We ran GLLB-SC on CdZn2S2Se in P3m1 and found that its theoretical widest gap near the Fermi level is 2.355 eV and its theoretical gap between filled and empty levels is 2.355 eV.

We ran HSE06@PBE on In3Al2PAs4 in Cm and found that its theoretical widest gap near the Fermi level is 1.179 eV and its theoretical gap between filled and empty levels is 1.179 eV.